We ran r2SCAN+rVV10 on YCmBr6 (Pn-3) and found that its volume is 36.3 Å³ per atom.

We ran GGA-PBE on Cu3Te4V (P-43m) and found that its volume is 26.4 Å³ per atom.